According to DFT-r2SCAN, the LaPd2Ge2(100) surface in I4/mmm, No. 139 (film thickness 4.4 Å) has a work function of 4.08 eV.
At the r²SCAN+D3(BJ) level, the neutral V_W defect (next to 3 S and 3 Se) in W2S3Se in R3m, No. 160 (supercell of 24 atoms) (remark: doubtful: the moment doesn't fit the electron count, so bands are partly filled on this k-mesh) shows a net spin moment of the cell of 1.218 μB and a largest spin moment on one atom of 0.196 μB.
According to PBE+D3, the (11-20) surface of NaLuS2 in R-3m (5.7 Å film) has an ionization energy of 4.30 eV.
According to DFT-PBEsol, the neutral V_P defect in BP in Imm2, No. 44 (-1.2% biaxial strain in the (110) plane, 32-atom supercell) has a mean outward shift of the defect site's first shell of neighbours of 0.087 Å and a largest shift of a host atom of 0.117 Å.
At the DFT-PBEsol level, the Mg2SnS3(010) surface in Immm, No. 71 (film thickness 11.0 Å) shows a calculated smallest direct gap of 1.943 eV.
According to DFT-PBEsol, a neutral Nb vacancy in Li2TaNbO6 in R3 (40-atom cell) has a mean outward shift of the defect site's first shell of neighbours of 0.278 Å and a largest shift of a host atom of 0.667 Å.
At the DFT (LDA) level, W3MoS6Se2 in Cm, No. 8 (remark: doubtful: it includes the strain energy of another functional's geometry) shows a formation energy of -0.93 eV/atom.
At the DFT-PBE level, the wurtzite HgTe(10-10) surface (film thickness 8.0 Å) shows a calculated smallest direct gap of 0.686 eV. In the lab, bulk HgTe (zincblende, F-43m) shows a band gap of 0.0 eV (298 K, zero-gap, direct).
At the PET-OMat-S (machine-learned potential) level, the RuRh2Co2(110) surface in I4/mmm, No. 139 (film thickness 7.5 Å) shows a surface energy of 2.53 J/m2.
At the DFT-PBEsol level, the neutral Li_i defect in Sn3GeO8 in P2/m, No. 10 (supercell of 24 atoms) shows a calculated widest gap near the Fermi level of 0.587 eV and a calculated gap between filled and empty levels of 0.000 eV.
At the MACE-MPA-0 (machine-learned potential) level, the SrNi2As2(101) surface in I4/mmm, No. 139 (film thickness 3.9 Å) shows a surface energy of 0.64 J/m2.
According to MACE-MPA-0 (machine-learned potential), the Ni2PI(100) surface in Pmn2_1, No. 31 (film thickness 3.5 Å) has a surface energy of 0.18 J/m2.
At the DFT-PBEsol level, the neutral Cu_i defect in SnSi5Ge5C in Pm, No. 6 (supercell of 24 atoms) shows a largest shift of a host atom of 1.479 Å.
At the DFT-PBE level, the rock-salt HfN(001) surface in Fm-3m, No. 225 (film thickness 4.5 Å) shows a density of states within about 0.2 eV of the Fermi level of 0.478 states/eV per atom.
At the PBE+D3(BJ) level, KAlTe2 in I4/mcm shows a calculated band gap of 1.61 eV.
According to PET-OMat-S (machine-learned potential), Al2InGa3N6 in C2/m, No. 12 has a volume of 9.9 Å³/atom.
According to DFT (LDA), the Al_Si defect (3-fold site) in Si2CGe in R3m, No. 160 (1 in every 14 substituted) (remark: doubtful: it includes the strain energy of another functional's geometry) has a substitution energy of -1.58 eV.
At the DFT-PBEsol level, Hf4TlSn2 in Cmmm, No. 65 shows a formation energy of -0.08 eV/atom.
At the DFT (LDA) level, the neutral V_Si defect (next to 1 Co, 4 Ni and 4 Ti) in TiCoNi2Si2 in Pmc2_1, No. 26 (supercell of 24 atoms) shows a mean outward shift of the defect site's first shell of neighbours of -0.127 Å and a largest shift of a host atom of 0.461 Å.
At the DFT-PBE level, the neutral H_i defect in AlN (supercell of 48 atoms) shows a net spin moment of the cell of 1 μB and a largest spin moment on one atom of 0.183 μB.
At the r²SCAN+rVV10 level, an ultrathin sheet of brucite-type H2NiO2 (3-layer) shows a mean electron effective mass of 0.71 m_e.
According to DFT (LDA), the neutral V_Ag defect in RuNi2AgAl4 in P4/mmm, No. 123 (supercell of 32 atoms) has a density of states within about 0.4 eV of the Fermi level of 0.446 states/eV per atom.
At the DFT (LDA) level, Cs2RbTaO8 in I-42m, No. 121 shows a formation energy of -1.72 eV/atom.
At the DFT-r2SCAN level, the Ni2GaAs(010) surface in Pmn2_1, No. 31 (film thickness 10.9 Å) shows a work function of 4.36 eV.
At the PET-OMat-S (machine-learned potential) level, AgCuAs2S2 in Pmn2_1, No. 31 shows a formation energy of -0.12 eV/atom.
According to DFT-PBEsol, Ti3AlCrN5 in Cm has a volume of 8.9 Å³/atom.
According to PBE+D3, the AgAlS2(11-20) surface in P3m1, No. 156 (film thickness 15.7 Å) has a calculated smallest direct gap of 1.606 eV. Experiment gives bulk AgAlS2 (chalcopyrite, I-42d) a band gap of 3.13 eV.
According to MACE-MPA-0 (machine-learned potential), the Cl_N defect (next to 4 Hf and 2 Ti) in Hf2ZrTiN4 in Pmmm, No. 47 (1 in every 16 substituted) has a substitution energy of 4.47 eV.
According to LAK, the neutral V_Ni defect in niccolite (NiAs) (in the nickel-rich limit, using a cell of 32 atoms) (remark: doubtful: it includes the strain energy of another functional's geometry) has a formation energy of 0.58 eV.
According to DFT-PBEsol, ZrSnGeSiO8 in Pm has a hole mass (harmonic mean over directions) of 1.661 m_e, a shear modulus (Hill average) of 111.8 GPa, a Young's modulus (Hill average) of 287.3 GPa, a highest zone-centre vibration of the computed cell of 846.5 cm⁻¹, a Poisson's ratio (Hill average) of 0.285 and a longitudinal speed of sound in a polycrystal of 8.034 km/s.
At the DFT-PBE level, the neutral V_As defect in KMgAs in P4/nmm, No. 129 (supercell of 24 atoms) shows a mean outward shift of the defect site's first shell of neighbours of -0.024 Å and a largest shift of a host atom of 0.074 Å.
At the DFT (LDA) level, NbW3Se8 in Pmm2, No. 25 (remark: doubtful) shows a density of states within about 0.4 eV of the Fermi level of 0.267 states/eV per atom.